When Ni4Cu5 (I4/mmm) is calculated with DFT (r2SCAN), the ΔHf is 0.06 eV per atom.